r²SCAN+rVV10//rev-vdW-DF2 gives CH3OH* → CH2OH* + H* on Al/Cu-terminated θ-CuAl2(101) (remark: not checked against measurements) a reaction energy with each species adsorbed separately of 0.16 eV.